PBEsol gives a (100) surface slab of Rb3NiO2 (roughly 9 Å in thickness, outermost Rb sites occupied by K) a work function of 1.97 eV. HSE06 gives a neutral indium-site vacancy (V(In)) in a sheet of InTe (36-site supercell) (remark: doubtful) a work function of 5.62 eV. r2SCAN gives a (110) surface slab of TiMoC (slab thickness of about 8 Å) a work function of 3.46 eV. r2SCAN gives the (11-20) surface of Ti2RhC (space group R-3m) (7.4 Å film) a work function of 3.49 eV.